bare Cu(111), reaction HfCp(NMe2)3 → Hf(C5H5)(NMe2)2* + NMe2* (HfCp(NMe2)3 = (cyclopentadienyl)tris(dimethylamido)hafnium) at a full inhibitor layer of pivalic acid (bound by tBuCOOH → C5H9O2* + ½ H2; 3.4 per nm²), 1.48 nm² cell, gas at 10 Pa by transition-state theory on rev-vdW-DF2//r2SCAN+rVV10 (remark: not checked against measurements; a structure isn't fully relaxed; from a constrained structure, not a true saddle; the inhibitors move aside, over an unknown barrier; with estimated vibrations) -> log10(k/s⁻¹) from the adsorbed state at 250 °C -27.2
amorphous Si3N4 with surface densities of 4.3 NH2 and 4.3 NH per nm², reaction [C2H3O2]* + RuCp2 → C5H5* + [C2H3O2]Ru(C5H5) (RuCp2 = bis(cyclopentadienyl)ruthenium) at a full inhibitor layer of acetic acid (bound by AcOH + NH2* → C2H3O2* + NH3; 4.3 per nm²), at a gas pressure of 10 Pa, in a 1.16 nm² simulation cell by transition-state theory on rev-vdW-DF2//r2SCAN+rVV10 (remark: not checked against measurements; from a constrained structure, not a true saddle; its edge-sharing tetrahedra may be unusually reactive; one patch of a glass that a learned potential made; the slab has a lower form; with estimated vibrations) -> log10(k/s⁻¹) from the adsorbed state at 250 °C -34.0
methylated amorphous SiO2 (a model of SiOCH), with 2.8 Si-CH3 and 1.4 OH per nm², reaction [C4H12NSi]* + Ru(acac)2(CO)2 → [C4H12NSi]Ru(acac)2(CO)* + CO (Ru(acac)2(CO)2 = bis(acetylacetonato)dicarbonylruthenium) at a full inhibitor layer of bis(dimethylamino)dimethylsilane (bound by SiMe2(NMe2)2 + H* → SiC4H12N* + C2H7N; 0.7 per nm²), 1.45 nm² cell, gas at 10 Pa by transition-state theory on HSE06-D3(BJ)//r2SCAN+rVV10 (remark: not checked against measurements; one patch of a glass that a learned potential made; the slab may have a lower form; with estimated vibrations) -> log10(k/s⁻¹) from the adsorbed state at 250 °C -10.6
a-HfO2 with a surface OH coverage of 6.7 per nm², reaction O-H* + HfCp(NMe2)3 → O-Hf(C5H5)(NMe2)2* + HNMe2 (HfCp(NMe2)3 = (cyclopentadienyl)tris(dimethylamido)hafnium) at a full inhibitor layer of butyl(dimethylamino)dimethylsilane (bound by SiMe2(nBu)(NMe2) + H* → SiC6H15* + C2H7N; 2.5 per nm²), at a gas pressure of 10 Pa, in a 1.19 nm² simulation cell by transition-state theory on HSE06-D3(BJ)//r2SCAN+rVV10 (remark: not checked against measurements; from a constrained structure, not a true saddle; one patch of a glass that a learned potential made; with estimated vibrations) -> log10(k/s⁻¹) from the adsorbed state at 250 °C -54.7